Calculated properties

Hg2Zn3Se3Te2 in Cm by PET-OMAD-S (machine-learned potential) → formation enthalpy -0.38 eV atom⁻¹
Cu8Pt3 in C2/m by PBEsol → formation enthalpy -0.12 eV atom⁻¹